α-bismuth telluride, Mg_i; r2SCAN+rVV10; distance from the Mg atom to its nearest neighbour, Te (charge +2): 2.92 Å